Calculated properties

| compound | space group | functional | valence spin splitting [meV] | valence spin splitting coefficient α [eV Å] | conduction spin splitting [meV] | conduction spin splitting coefficient α [eV Å] |
|---|---|---|---|---|---|---|
| TlCrO4Br | C2/m | r²SCAN + SOC | 0.00 | 0.00 | 0.00 | 0.00 |